We ran r2SCAN meta-GGA on PbIn32Sn8S31 (R3) and found that its G-modulus is 18 GPa and its E-modulus is 46 GPa. When TaVMo4 (Cmmm) is calculated with r2SCAN meta-GGA, the G-modulus is 111 GPa and the E-modulus is 289 GPa. When TlScS2 (R-3m) is calculated with r²SCAN+rVV10, the G-modulus is 34.2 GPa and the E-modulus is 86 GPa. We ran r²SCAN+U on LiMnP3O9 (P212121) and found that its G-modulus is 39 GPa and its E-modulus is 100 GPa. We ran r2SCAN meta-GGA on TiNi12Si3 (Im-3m) and found that its G-modulus is 103 GPa and its E-modulus is 268 GPa. We ran r2SCAN meta-GGA on YBiTe (P4/nmm) and found that its G-modulus is 33 GPa and its E-modulus is 83 GPa. When Li3Ti3V5Co8Si8 (Pmm2) is calculated with r2SCAN meta-GGA, the G-modulus is 119 GPa and the E-modulus is 295 GPa. When SrTiO3 (Pm-3m) is measured, the Young's modulus is 267 GPa. When SrTiO3 (perovskite, Pm-3m) is measured, the shear modulus is 116.78 GPa (298 K, Hill average of single-crystal elastic constants, ultrasonic pulse). When SrTiO3 (R-3) is calculated with r²SCAN+U+rVV10, the G-modulus is 56 GPa and the E-modulus is 147 GPa. We ran r2SCAN meta-GGA on full-Heusler Ru2NbGa and found that its G-modulus is 124 GPa and its E-modulus is 319 GPa. When RaTe (Fm-3m) is calculated with r²SCAN+rVV10, the G-modulus is 17 GPa and the E-modulus is 43 GPa. We ran r²SCAN+rVV10 on Sr8Sb5Br (I-4) and found that its G-modulus is 21 GPa and its E-modulus is 51 GPa. When Hg2CdZnTe4 (I-42m) is calculated with r²SCAN+rVV10, the G-modulus is 16 GPa and the E-modulus is 42 GPa. We ran r2SCAN meta-GGA on Co3SbTe2 (Cmcm) and found that its G-modulus is 47 GPa and its E-modulus is 121 GPa. We ran r2SCAN meta-GGA on HfTiPbN (P-6m2) and found that its G-modulus is 61 GPa and its E-modulus is 158 GPa. When La2IrTe (R-3m) is calculated with r²SCAN+rVV10, the G-modulus is 31 GPa and the E-modulus is 81 GPa. We ran r2SCAN meta-GGA on HoPd2Si (Pnma) and found that its G-modulus is 54 GPa and its E-modulus is 142 GPa. We ran r²SCAN+U on infinite-layer SrFeO2 and found that its G-modulus is 68 GPa and its E-modulus is 170 GPa. When CF (P-3m1) is calculated with r²SCAN+rVV10, the G-modulus is 62 GPa and the E-modulus is 151 GPa. When V3Mo2O12 (Pbcn) is calculated with r2SCAN meta-GGA, the G-modulus is 36 GPa and the E-modulus is 93 GPa. When KBiTeS (P21/c) is calculated with r²SCAN+rVV10, the G-modulus is 17 GPa and the E-modulus is 43 GPa. We ran r2SCAN meta-GGA on YPdAu (I4mm) and found that its G-modulus is 36 GPa and its E-modulus is 97 GPa. When RbAsSeS5 (Pmn21) is calculated with r²SCAN+rVV10, the G-modulus is 3 GPa and the E-modulus is 9 GPa. When Cs2Ag (P42/mnm) is calculated with r2SCAN meta-GGA, the G-modulus is 2 GPa and the E-modulus is 4 GPa. We ran r²SCAN+rVV10 on PbSeO4 (C2/c) and found that its G-modulus is 18 GPa and its E-modulus is 51 GPa. When NaLiSn2N2 (Pmc21) is calculated with r²SCAN+rVV10, the G-modulus is 32 GPa and the E-modulus is 81 GPa. We ran r2SCAN meta-GGA on NiZnP (F-43m) and found that its G-modulus is 26 GPa and its E-modulus is 73 GPa. When defect chalcopyrite MnGa2S4 is calculated with r2SCAN meta-GGA, the G-modulus is 24 GPa and the E-modulus is 62 GPa. We ran r2SCAN meta-GGA on PtAl (P63/mmc) and found that its G-modulus is 40 GPa and its E-modulus is 110 GPa. We ran r2SCAN meta-GGA on Ti18S19 (Cm) and found that its G-modulus is 99 GPa and its E-modulus is 240 GPa. When HgZn4BeTe6 (P-421m) is calculated with r²SCAN+rVV10, the G-modulus is 25 GPa and the E-modulus is 64 GPa. When Li3CuO2 (Ibam) is calculated with r2SCAN meta-GGA, the G-modulus is 55 GPa and the E-modulus is 137 GPa. When GaAsO4 (I41md) is calculated with r2SCAN meta-GGA, the G-modulus is 115 GPa and the E-modulus is 292 GPa.